DFT results

| formula | symmetry | system | theory | remark | formation energy [eV per atom] |
|---|---|---|---|---|---|
| WSe₂ (tungsten diselenide) | - | 2D slab | PET-OMat-S (machine-learned potential) | - | -0.46 |
| InCuAu₂ | P3m1 | - | SevenNet-l3i5 (machine-learned potential) | - | 0.06 |
| Mo₃WSe₂Te₆ | Cm | - | DFT (LDA) | doubtful: it includes the strain energy of another functional's geometry | -0.34 |
| SnHf₃O₈ | P4̄3m | - | DFT (LDA) | - | -3.40 |